Computed values

Task: estimate the HISS result for an O vacancy with 2 Al in place of 2 Hf beside it near the interface of amorphous HfO2 on amorphous InGaZnO4 (0.0 Å into the amorphous HfO2 from interface 1) (remark: one site in one model; a metastable level in HSE06; the defect moves or rebonds away from this site; includes a wider rearrangement of the stack; an unsure charge correction; the same calculation in HSE06 missed its lab check).
Answer: (+1/0) charge transition level above the a-InGaZnO4 VBM 1.13 eV

Q: What does HSE06 hybrid DFT give for defect complex of N_O and H near the interface of amorphous Al2O3 on amorphous InGaZnO4 (2.7 Å deep in a-Al2O3, measured from interface 1) (remark: one site in one model; a metastable level; the glass itself may hold the carrier; this method missed its lab check)?
A: The (+1/0) charge transition level above the a-InGaZnO4 VBM is 0.97 eV.

Task: estimate the HSE06 hybrid DFT result for N-decorated O vacancy near the interface of amorphous SiO2 on amorphous InGaZnO4 (0.8 Å deep in a-InGaZnO4, measured from interface 1) (remark: one site in one model; the glass itself may hold the carrier; includes a wider rearrangement of the stack; an unsure charge correction; this method missed its lab check).
Answer: (+5/0) charge transition level above the a-InGaZnO4 VBM 2.25 eV and (+5/-1) charge transition level above the a-InGaZnO4 VBM 2.24 eV